Computed values

monoclinic C2H4N4 (space group P21/c, #14); rVV10; theoretical band-gap energy: 4.48 eV
rhombohedral Cd2Al2O5 (space group R3m, #160); PBEsol; hole effective mass (harmonic mean over directions): 2.547 mₑ